Task: estimate the HISS result for the (100) surface of Co2Ge in Pnma (4.9 Å film) (remark: doubtful: it includes the strain energy of another functional's geometry).
Answer: surface energy 0.4 J/m²

Task: estimate the WC result for Te-site vanadium in GeO6PbTe in P312 (1 out of 6).
Answer: computed largest Eg near the Fermi energy 1.351 eV and computed occupied-unoccupied gap 0.000 eV